Computed values

With r2SCAN+rVV10, we obtain for (1-ethyl-1,4-cyclohexadiene)(ethylbenzene)ruthenium adsorbed on a full inhibitor layer of (dimethylamino)trimethylsilane (bound by SiMe3(NMe2) + H* → SiC3H9* + C2H7N; 2.8 per nm²) on amorphous SiO₂ surface with an OH density of 4.1 nm⁻² (lateral cell area: 1.45 nm²) (remark: not checked against measurements; crowded by its periodic images; one patch of a glass that a learned potential made; the slab has a lower form) a molecular adsorption energy (negative if bound) of -0.63 eV.